Calculated properties

Task: estimate the DD-PBE0 on HSE06 geometries result for a substitutional Be impurity (BeSi) in Si (charge -1, spin 1/2, about Cs symmetry) (remark: probably depends on the cell's size).
Answer: total spin-up minus spin-down population of the Be atoms 0.09 electrons and total spin-up minus spin-down population of the Si atoms 0.91 electrons

Task: estimate the PBEsol on HSE06 geometries result for Be on C's site next to Mg on C's site in C in Fd-3m (charge +1, spin 1/2, about Cs symmetry).
Answer: total spin-up minus spin-down population of the Be atoms 0.00 electrons, total spin-up minus spin-down population of the C atoms 0.95 electrons and total spin-up minus spin-down population of the Mg atoms 0.05 electrons

Q: What does DD-PBE0 on HSE06 geometries give for Be on Ga's site next to Si on Ga's site in β-Ga2O3 in C2/m (charge +1, spin 1/2, on the Ga site with 4 O at a mean 1.84 Å and the Ga site with 4 O at a mean 1.84 Å, about Cs symmetry)?
A: The total spin-up minus spin-down population of the Be atoms is -0.01 electrons, the total spin-up minus spin-down population of the Ga atoms is -0.01 electrons, the total spin-up minus spin-down population of the O atoms is 1.02 electrons and the total spin-up minus spin-down population of the Si atoms is 0.00 electrons.